DFT results

According to DFT-LDA, the Sc_i⁰ defect in Mg2Sc6N (Fm-3m) (36-atom host supercell) has a D(E) averaged from about 0.4 eV below to about 0.4 eV above EF of 1.156 states/eV per atom.
According to LAK, ordered Cd0.5Hg0.5S0.25Se0.75 (Amm2) (remark: doubtful: it includes the strain energy of another functional's geometry) has a heat of formation of -0.44 eV/atom.